Calculations on zinc-blende manganese mononitride with PBEsol yield a formation energy of -0.41 eV/atom. Calculations on tetragonal Ga₂SiS [#122] (start: r²SCAN, carriers: holes) with G0W0 from r2SCAN, with spin-orbit coupling where it matters, at 300 K yield a p-type DOS effective mass md* at the G₀W₀ level of 2.10 m₀. With r2SCAN, we obtain for Ba8In8O19 [Cm] a modulus of rigidity of 42 GPa and a Young's modulus of elasticity of 109 GPa. Calculations on orthorhombic PtMgSr [#62] with r2SCAN, from the Fermi surface yield an average plasma frequency ωp of 3.73 eV. With Boltzmann equation in r2SCAN+U, we obtain for monoclinic Ni₂Gd₂O₅ [#9] (temperature: 300) a r2SCAN+U average phonon linewidth-to-frequency ratio at 300 K of 2.3 % and a wave-like tunneling fraction of the lattice thermal conductivity at 300 K from the Boltzmann transport equation with r2SCAN+U of 8.00 %. With Meep, on r2SCAN+rVV10, we obtain for rhombohedral As₄Te₃ [#166] a wire-grid PER at 193 nm of 9.7 dB and a transmission of the wire grid at 193 nm of 23 %. With r2SCAN, we obtain for delafossite silver aluminate [#166] an optical dielectric constant calculated with r2SCAN of 5.31. Calculations on the (111) surface of Ti2Ni [Fd-3m] with r2SCAN yield a surface energy σ of 2.15 J/m2. Calculations on orthorhombic ErLaO₃ [#62] with HSE06 (remark: 4f levels left out) yield a calculated smallest direct band-gap energy Eg,dir of 6.40 eV and a calculated Eg (with SOC) of 6.37 eV. Calculations on orthorhombic Bi₂TeO₆ [#64] with r2SCANh yield a volume of 13.3 Å³ per atom. Calculations on rhombohedral aluminum sulfide (Al₂S₃) [#167] with phonons at Γ and the response to a field (r2SCAN) yield a relative permittivity εr (static, AMSET input) of 14.4 and an effective polar optical phonon energy of 56 meV. With Boltzmann equation in r2SCAN+rVV10, with As's mass set to 121.8, we obtain for rhombohedral Bi₃AsTe₆ [#160] (temperature: 300, mass of: As, mass: 121.8) (remark: relaxed again to a volume 8% larger than its try's) a mean phonon Γ/ω at 300 K (r2SCAN BTE, atomic mass of one species altered) of 21.2 %.